DFT results

With PBEsol, we obtain for a (11-20)-oriented surface of trigonal HgCdSTe (P3m1) (thickness t = 4.4 Å) an IP of 5.57 eV. With HSE06, we obtain for F substituting for C in a sheet of C (1 in 32) (remark: doubtful) a total spin magnetic moment of the cell of 0.000 μB and a maximum site-projected spin moment of 0.000 μB. With PBEsol, we obtain for AlGaN2 (P4/mmm) a maximum zone-centre phonon frequency ω_max of the modelled cell of 641.2 cm⁻¹ and a ΔH_mix relative to AlN (Fm-3m) and GaN (Fm-3m) of 35.84 meV/atom. Calculations on a (0001)-oriented surface of phenacite-type Ge3N4 (thickness t = 7.7 Å) with HSE06@PBE yield a theoretical direct gap Eg,dir of 2.061 eV. Calculations on a (11-20)-oriented surface of rhombohedral yttrium aluminum oxide (YAlO3) (R-3c) (thickness t = 5.3 Å) with PBE yield an E_vac − E_CBM of 2.31 eV. Calculations on a (100)-oriented surface of lautite (CuAsS) (Pnma) (thickness t = 5.6 Å) with r2SCAN+SOC (remark: doubtful: it includes the strain energy of another functional's geometry) yield a surface energy per unit area of 0.46 J m⁻². Calculations on the (100) surface of B19 MoIr (Pmma) (11.1 Å film) with r2SCAN yield a vacuum work function of 4.81 eV. Calculations on tetragonal HfGeTiSiO8 (I-4m2) with SevenNet-l3i5 (machine-learned potential) yield a maximum zone-centre phonon frequency ω_max of the modelled cell of 951.7 cm⁻¹. With PBE, we obtain for a (11-20)-oriented surface of hexagonal Al-Zr compound AlZr (P-6m2) (thickness t = 9.2 Å) a vacuum work function of 3.11 eV. Calculations on Cd3Hg2STe4 (Cm) with PET-MAD-S 1.6 (machine-learned potential) yield a heat of formation of -0.44 eV/atom. With PBE, we obtain for a (10-10)-oriented surface of hexagonal nickel germanide (Ni2Ge) (P63/mmc) (thickness t = 14.0 Å) a near-Fermi-level density of states (DOS, window half-width ≈ 0.2 eV) of 0.716 states/eV per atom. Calculations on a (010)-oriented surface of orthorhombic Ti-Ta-W-Mo compound TiTaWMo (Cmm2) (thickness t = 9.1 Å) with PBE yield a near-Fermi-level density of states (DOS, window half-width ≈ 0.2 eV) of 1.130 states/eV per atom. With MACE-MPA-0 (machine-learned potential), we obtain for CoCuSn2 (P-3m1) an elastic modulus C44 of 48.39 GPa and a Poisson's ratio (Voigt–Reuss–Hill average) of 0.330. Calculations on a (110)-oriented surface of tetragonal SnGeSeTe (P4mm) (thickness t = 5.9 Å) with TPSS yield an IP of 4.14 eV. Calculations on tetragonal yttrium scandium indium nitride (YScInN3) (I4mm) with SevenNet-0 (machine-learned potential) (remark: without LO-TO splitting) yield a highest phonon wavenumber at q = 0 (without LO–TO splitting) of 522 cm⁻¹. With r2SCAN, we obtain for a (11-20)-oriented surface of rhombohedral copper indium aluminum oxide (Cu2InAlO4) (R-3m) (thickness t = 6.1 Å) (remark: doubtful: it includes the strain energy of another functional's geometry) a surface energy per unit area of 0.90 J m⁻². With PBEsol+D3, we obtain for the (10-10) surface of wurtzite HgTe (P63mc) (16.0 Å film) a surface energy per unit area of 0.35 J m⁻². Calculations on a neutral gallium antisite on the aluminum site (GaAl) (site 1 of 2) in rhombohedral scandium gallium aluminum oxide (ScGaAl2O6) (R3) (40-atom simulation cell, with respect to the elemental phases) with SevenNet-l3i5 (machine-learned potential) yield a formation energy of 3.04 eV. Calculations on a (0001)-oriented surface of rhombohedral Ta-Mo-Co compound Ta2MoCo9 (R-3m) (thickness t = 6.1 Å) with r2SCAN (remark: doubtful: it includes the strain energy of another functional's geometry) yield a surface energy per unit area of 3.05 J m⁻². Calculations on CdCl2-type NiI2 with LDA (remark: not the ground state) yield a magnetization M of 0.61 μ_B/atom. With PBE, we obtain for a (10-10)-oriented surface of L11 CuPt (R-3m) (thickness t = 4.7 Å) a near-Fermi-level density of states (DOS, window half-width ≈ 0.2 eV) of 0.923 states/eV per atom. With PW91, we obtain for trigonal WHfCN (P3m1) a near-Fermi-level density of states (DOS, window half-width ≈ 0.4 eV) of 0.373 states/eV per atom. With PBEsol, we obtain for cubic Ta-W compound TaW3 (Fm-3m) a lattice constant a of 6.361 angstrom, a D_calc of 18.90 g/cm^3, a ⟨dNN⟩ of 2.755 angstrom and a shortest interatomic distance of 2.755 angstrom. Calculations on a (11-20)-oriented surface of ilmenite-type SnMgO3 (R-3) (thickness t = 7.9 Å) with PBE yield an E_vac − E_CBM of 5.49 eV.